First-principles data

[r²SCAN+rVV10] CF3COOH over Mo(110) half covered by a (2×1) O adlayer in threefold hollows, undissociated, 0.89 molecules/nm² (remark: at best metastable, as a reacted form is lower in r2SCAN+rVV10): shortest bond from adsorbate O to surface Mo = 2.26 Å, shortest hydrogen bond (O-H···O, from the adsorbate's H to the acceptor) = 1.38 Å, largest change in O-H bond length on adsorption = 0.116 Å, largest change in C-O bond length on adsorption = -0.066 Å, largest change in C-F bond length on adsorption = -0.010 Å